{"formula": "gas-phase oxidative addition of SiH2Cl2 to Ir(acac)(CO)2 to give IrH(SiHCl2)(acac)(CO)2", "case": "acac: acetylacetonate", "xc": "PBE0-D3(BJ)//ωB97X-D3(BJ)", "remark": "the same calculation in ωB97M-V missed its lab check on transition metals' reaction enthalpies", "reaction enthalpy at 298 K [kJ/mol]": -52.4}
{"formula": "gas-phase reaction CoI2 → CoI + I", "xc": "r2SCAN+rVV10//PBE0-D3(BJ)", "remark": "not checked against measurements; spin-orbit coupling is treated only roughly", "reaction enthalpy at 298 K [kJ/mol]": 296.1}
{"formula": "gas-phase reaction SiI2(CH3)2 → SiI2CH3 + CH3", "xc": "r2SCAN-D4//PBE0-D3(BJ)", "remark": "not checked against measurements", "reaction enthalpy at 298 K [kJ/mol]": 336.8}
{"formula": "the gas-phase reaction TiCl3(NHiPr) → TiHCl3 + HN=CMe2", "xc": "PBE0-D3(BJ)", "remark": "not checked against measurements", "reaction enthalpy at 298 K [kJ/mol]": 222.0, "reaction entropy at 298 K and 1 bar [J/(mol K)]": 176}
{"formula": "the gas-phase reaction BiH2(OiPr) → BiH3 + Me2CO", "xc": "PBE0-D3(BJ)", "remark": "not checked against measurements", "reaction enthalpy at 298 K [kJ/mol]": 42.1, "reaction entropy at 298 K and 1 bar [J/(mol K)]": 157}
{"formula": "gas-phase reaction GaH2Cl → GaH + HCl", "xc": "ωB97M(2)//PBE0-D3(BJ)", "remark": "not checked against measurements", "reaction enthalpy at 298 K [kJ/mol]": 184.1}
{"formula": "gas-phase reaction Al(N(CH3)2)2(iPr-amd) → Al(N(CH3)2)2 + iPr-amd", "case": "iPr-amd: N,N'-diisopropylacetamidinate", "xc": "optB88-vdW//PBE0-D3(BJ)", "remark": "not checked against measurements", "reaction enthalpy at 298 K [kJ/mol]": 470.2}
{"formula": "gas-phase reaction CHICO → CHI + CO", "xc": "r2SCAN-D4//PBE0-D3(BJ)", "remark": "not checked against measurements; a ground state's spin is unsure", "reaction enthalpy at 298 K [kJ/mol]": 298.6}